Computed values

Within RPBE, a tetragonal AgGaS₂(110) slab (remark: on (110), C next to Ga, H to S) is found to have a RPBE dissociative adsorption energy of CH₄ (adjacent fragments) of 0.50 eV. an Al₂Fe₃Si₃(010) slab in P1̄ was studied in RPBE (remark: on (010), C next to Al and Fe, H to Fe), where its RPBE dissociative adsorption energy of CH₄ (adjacent fragments) equals 0.36 eV. Within RPBE, an Al₄IrPrSi₂(102) slab in P4/mmm (remark: on (102), nearest to Al and Ir) is found to have a RPBE dissociative adsorption energy of CH₄ (adjacent fragments) of 0.15 eV. a B₂LaRu₂(111) slab in Fddd was studied in RPBE (remark: on (111), C next to La and Ru, H to B and Ru), where its RPBE dissociative adsorption energy of CH₄ (adjacent fragments) equals -0.11 eV. Within RPBE, a Mo₅PtTa₆(001) slab in Immm (remark: on the Ta2MoPt side of (001), next to Mo and Ta) is found to have a RPBE dissociative adsorption energy of CH₄ (adjacent fragments) of -0.55 eV. The (100) surface of rock-salt ZrN in Fm-3m was studied in RPBE (remark: on (100), C next to Zr, H to N), where its RPBE dissociative adsorption energy of CH₄ (adjacent fragments) equals 1.36 eV.